Calculated properties

r2SCAN meta-GGA run on tetragonal zircon bismuth orthovanadate, neutral Bi vacancy defect, Bi-rich finished: formation energy = 7.27 eV
r2SCAN meta-GGA run on SrP7 (P2_1/c, No. 14), (10-1) facet, top layer Sr, then P, from the bulk band edges finished: electron affinity = 2.85 eV
HSE06 hybrid DFT run on Cu2O (Pn-3m), Cl on O's site next to Na on Cu's site (remark: Cl_O–Na_Cu(-1) has rearranged away from the named sites; the host may rearrange around Cl_O(-1)) finished: binding energy (positive if they attract) (Cl_O(-1) + Na_Cu(0) → Cl_O–Na_Cu(-1)) = 0.30 eV
r2SCAN+rVV10 with HSE06 band edges run on Janus SnSeS (P3m1, No. 156), Se antisite on the S site, in the growth that favours it most finished: formation energy with Fermi level in mid gap = 0.01 eV
r2SCAN+rVV10 with HSE06 band edges run on Bi2O2(TeO3) (Aem2), O vacancy, site 4a at 0 0 0.27 (remark: further charges may be stable) finished: transition level above valence band (+2/0) = 2.47 eV, transition level below conduction band (+2/0) = 0.67 eV
HSE06 hybrid DFT run on monoclinic gallia, interstitial O (remark: further charges may be stable) finished: transition level above valence band (0/-2) = 3.38 eV, transition level below conduction band (0/-2) = 0.83 eV
r2SCAN meta-GGA run on RhSi3P3 (P2_1, No. 4), (001) facet, top layer P, then SiP, from the bulk band edges finished: ionization energy = 5.72 eV
r2SCAN+U run on Co3B7O13Cl (R3c), (11-20) surface, ending in half a plane of O over B (out of B2O2), O, half a plane of Co2O2, half a plane of B, half a plane of Co2O2, O, BO2 (out of B2O2), half a plane of O and 4 O finished: mean surface energy = 1.11 J/m², filled surface states above valence top = 0.68 eV, empty surface states below conduction bottom = 0.84 eV, mean tensile surface stress averaged over directions = 0.2 N/m
HSE06 hybrid DFT run on h-BN (P63/mmc), Mg on B's site (remark: shallow levels aren't counted) finished: highest stable charge = 1 e, lowest stable charge = -1 e
HSE06 hybrid DFT run on SiO2 (C2/c), (100) surface, ending in SiO over O, from the bulk band edges finished: electron affinity = 3.45 eV; vs measured: SiO2 (amorphous): electron affinity 0.9 eV (300 K, approximate)
DD-RSH-CAM run on BaSi(PO4)2 (C2/m, No. 12), Cl substituting for O, site 4i at 0.32 0 0.88 finished: transition level above valence band (+1/-1) = 6.06 eV, transition level below conduction band (+1/-1) = 3.84 eV
HSE06 hybrid DFT run on Pb2UTeO8 (P2_1/c, No. 14), (100) facet, top layer half a plane of Pb, then 2 O, from the bulk band edges finished: ionization energy = 5.82 eV
HSE06 hybrid DFT run on SiC (P63mc), N migration by the interstitial mechanism, 4H, charge 0, unpaired electrons: 1 finished: migration barrier (within the (0 0 1) plane) = 2.57 eV
HSE06 hybrid DFT run on Ba2LaFe3O9 (P-3m1, No. 164), (10-11) facet, top layer FeO2, then LaO, FeO2 and BaO, from the bulk band edges finished: ionization energy = 5.41 eV
r2SCAN with HSE06 band edges run on FeSi4As4 (P1, No. 1), As vacancy defect, site 1a at 0.16 0.02 0.31, in the growth that favours it most (remark: further charges may be stable) finished: formation energy with Fermi level in mid gap = 2.42 eV
r2SCAN meta-GGA run on cubic Y2O3 (Ia-3), F on O's site next to N on O's site finished: transition level above valence band (+3/+1) = 0.63 eV, transition level above valence band (+1/0) = 1.39 eV, transition level above valence band (0/-2) = 4.58 eV
r2SCAN+rVV10 run on CdSn2As2 (R-3m, No. 166), (10-11) facet, top layer half a plane of Cd, then Sn finished: tensile surface stress averaged over directions = -0.1 N/m
r2SCAN+U run on CaMoxMn1−xO3 (x = 0.5) (Pnma, No. 62), random solid solution finished: mean sizes of spin moments in atomic spheres (Mn) = 3.34 μB, mean sizes of spin moments in atomic spheres (Mo) = 0.39 μB
r2SCAN meta-GGA run on Cu2GaBS4 (I-4, No. 82), (102) facet, top layer S, then Cu2GaBS2, from the bulk band edges finished: electron affinity = 3.26 eV
r2SCAN+rVV10 with HSE06 band edges run on BiSb7Te12 (C2/m, No. 12), Bi antisite on the Sb site, site 8j at 0.15 0.38 0.19, in the growth that favours it most finished: formation energy with Fermi level in mid gap = 0.00 eV
r2SCAN with HSE06 band edges run on CaCuSF (P4/nmm), Nd on Ca's site, in the growth that favours it most (remark: further charges may be stable) finished: formation energy with Fermi level in mid gap = 0.96 eV
r2SCAN meta-GGA run on Sr(GdxY1−x)2O4 (x = 0.625) (Pnma, No. 62), random solid solution finished: mixing energy = 1.1 meV/atom, interaction parameter = 0.016 eV per shared site, net spin moment = 0.00 μB/atom, density = 6.59 g/cm³, volume above Vegard's law = 0.0 %
r2SCAN meta-GGA run on Ta3W (Cmmm, No. 65), (110) facet, top layer half a plane of TaW, then 2 Ta finished: surface energy = 3.12 J/m2
r2SCAN meta-GGA run on BaSO4 (Pnma), (001) surface, ending in O over O and Ba finished: outer atoms move out from slab middle (O) = -0.03 Å